Calculated properties

Within B3LYP-D4/C-PCM, the intermediate in the aqueous cleavage of the Si-H bond of Si(AsH2)(SiH3)(OH)-H (a cluster model of silicon with arsenic) by HF (3 further explicit waters, etchant at 1 mol/L, associative path; at this point: adduct) is found to have a Si–H distance to the leaving group of 1.488 Å, a new Si–F bond length of 1.779 Å and a ∠(new ligand–central atom–leaving group) of 90 °.